Simulation summary

Crystal & System & Method & Remark & O-Hf bond length (min) [Å] & Longest O–Hf bond length [Å] & Length of the O-Zr bond to the adsorbed species [Å] \\
\hline
hydroxylated monoclinic HfO2(-111), with 2.3 terminal OH and 2.3 bridging OH per nm² & surface O atom (bonded to 2 Hf, and to Zr of the adsorbate; 0.6 Å below the adsorbate-free surface's top heavy atom) beside the adsorbed product of the step O-H* + ZrCl4 → O-ZrCl3* + HCl, coverage 0.76 per nm² & r2SCAN+rVV10 & the product may have lower forms & 2.12 & 2.27 & 2.00 \\